First-principles data

(100)-oriented La$_3$AlBr$_3$ surface in Pm$\bar{3}$m, no. 221 by the study of adsorption in HSE06+D4 (starting from r²SCAN+rVV10's structures) → HSE06+D4 adsorption energy of hydrogen -0.46 eV
Cd2RuCl6 in R-3, rhombohedral by r²SCAN+rVV10 → mass density 4.35 g/cm3, energy above the convex hull of competing phases 29 meV atom⁻¹, atomisation energy per atom 3.06 eV per atom